Calculated properties

At the r2SCAN+rVV10 with HSE06 band edges level, Al3Sc(111) on K-ended KMgF3(001) (cubic perovskite structure) (remark: the interface didn't stay intact) shows a Schottky barrier Φ_n of 3.33 eV.
At the r2SCAN+rVV10 with HSE06 band edges level, monolayer SnSe2 on Ti(10-10) (remark: the sheet didn't stay whole; this method failed a lab check: a barrier's change between two contacts, against spectra) shows a Schottky barrier Φ_n of 0.524 eV and a Schottky barrier Φ_p of 0.911 eV.